intermediate of the gas-phase oxidative addition IrCp(CO) + SiH2Cl2 → IrH(SiHCl2)Cp(CO), triplet, with both the old and the new bonds, off the path by r2SCAN-D4//ωB97X-D3(BJ) (remark: not checked against measurements; strong spin-orbit coupling is left out) -> H(298 K) − ΣH(free reactants, 298 K) -30.7 kJ/mol